DFT results

* amorphous InGaZnO4, Zn atom (bonded to 4 O; 2.41 Å from the defect) at an O vacancy holding one H (charge +1; as H on metal; the missing O was bonded to 1 In, 1 Ga and 1 Zn; nearest metals In at 1.9 Å, Ga at 2.3 Å, Zn at 2.4 Å, In at 2.8 Å and In at 3.4 Å): r²SCAN (remark: such values missed their lab check; a learned potential made the glass) ⁶⁷Zn NMR quadrupolar coupling parameter C_Q 34.1 MHz, asymmetry parameter η of the electric field gradient tensor 0.66